DFT results

Calculations on the densely packed, square-faceted A step on the (111) facet of cubic platinum in Fm-3m, cubic (obtained from the unreconstructed stepped (112) surface with single-layer steps and 6.4 Å terraces) with LDA on rescaled PBEsol geometries (remark: such dipoles came out smaller than the few measured ones) yield an electric dipole moment of one repeat length of step (positive for work function change ΔΦ < 0) of 0.061 D.
With DFT (PBEsol), we obtain for the step along the [0-11] direction, of the type produced by an offcut toward (100), on the (211)-oriented surface of cubic tungsten in Im-3m, cubic (obtained from the unreconstructed stepped (12 5 5) surface with single-layer steps and 15.5 Å terraces) (remark: such dipoles came out smaller than the few measured ones) an electric dipole moment of one repeat length of step (positive for work function change ΔΦ < 0) of 0.215 D.
Calculations on the step along [0001] on the (10-10) surface of Co in P63/mmc (unreconstructed, terrace ending in a close pair of planes, one layer high, from the vicinal (6-1-50) surface with terraces 13.5 Å wide, second lowest-energy edge termination in PBEsol, whose least coordinated atom is Co with 5 neighbours) with RPBE on rescaled PBEsol geometries (remark: such dipoles came out smaller than the few measured ones) yield an electric dipole moment of one repeat length of step (positive for work function change ΔΦ < 0) of 0.326 D.
With RPBE on rescaled PBEsol geometries, we obtain for the close-packed A-type step (square microfacet) on the Ti-terminated (111) surface of cubic titanium mononitride in Fm-3m, cubic (stepped (335) surface, 9.5 Å terraces separated by unreconstructed monolayer-high steps, edge termination favored by PBEsol at the middle of the chemical potential range, least coordinated site N with 3 neighbors, 1.3 N atoms per period above the bulk-plus-terrace count) (remark: such dipoles came out smaller than the few measured ones) an electric dipole moment of one repeat length of step (positive for work function change ΔΦ < 0) of 0.319 D.